TaWS2Te2 (space group P-6m2) by rVV10 -> elastic constant C44 13.11 GPa, Poisson's ratio (Voigt–Reuss–Hill average) 0.268
V-phase Sc2AlSi2(100) slab, d_slab = 13.1 Å by BLYP -> density of states within about 0.2 eV of the Fermi energy 0.492 states/eV per atom
Cs2PoAt6(111) slab (space group Fm-3m), d_slab = 13.8 Å by HISS -> CBM depth below vacuum 4.16 eV
NaMgLaTeO6 (space group P21/m), Li substituting for Na, 1 in 4 by SevenNet-l3i5 (machine-learned potential) -> substitution energy 0.14 eV